DFT results

Ba6SrZr(BO3)6 (R-3), at 600 K by DFT-r2SCAN => lattice thermal conductivity along the a axis 0.90 W/m-K, κ_L,b 0.90 W/m-K, lattice thermal conductivity along the c axis 1.1 W/m-K
Ba₂CdAs₂ (Cmc2₁, No. 36) by HSE06 with spin–orbit coupling => Seebeck coefficient α at 600 K without doping -438 μV/K, Seebeck coefficient α at 900 K without doping -313 μV/K
SrAg₂Se₂ (P3̄m1, No. 164) by r2SCAN and r2SCAN+rVV10 => ε_∞ 7.06, phonon contribution to the static permittivity 6.17, refractive index 2.66, Δn 0.008, below-bandgap Fresnel reflectance 0.205, electronic polarisability 19.4 Å³ per formula unit
Ti₆Sn₂As (P6̄2m, No. 189) by DFT-r2SCAN => highest phonon energy ħω_max 46 meV
orthorhombic iron disulfide by DFT-HSE06 => ε_∞ 10.4, refractive index 3.23, Δn 0.361, below-bandgap Fresnel reflectance 0.278, electronic polarisability 7.32 Å³ per formula unit [experimental value: FeS2 (Pa-3): electronic permittivity = 21.32 (infrared reflectivity oscillator fit), refractive index = 2.6 (at 550 nm)]
CoSi₃P₃ (P2₁, No. 4), electron transport by HSE06 with spin–orbit coupling => Seebeck coefficient S at T = 600 K and doping concentration 1e+18 cm⁻³ -694 μV/K, Seebeck coefficient S at T = 600 K and doping concentration 1e+19 cm⁻³ -496 μV/K, Seebeck coefficient S at T = 600 K and doping concentration 1e+20 cm⁻³ -301 μV/K, Seebeck coefficient S at T = 600 K and doping concentration 1e+21 cm⁻³ -125 μV/K
CsDyZnSe₃ (Cmcm, No. 63), at 300 K by r2SCAN+rVV10 => 50% quantile of the κ_L-weighted phonon frequency distribution for a 100 nm grain size 46 cm-1, 90% quantile of the κ_L-weighted phonon frequency distribution for a 100 nm grain size 136 cm-1
L12 ErPt₃ by DFT-r2SCAN => pressure coefficient dω/dp of the highest optical phonon 2.1 cm-1/GPa, mode Grüneisen parameter of the highest-frequency phonon 2.50, minimum of −∂ln ω_i/∂ln V over modes with ω_i ≥ 50 cm-1 2.5, elastic bulk modulus 197 GPa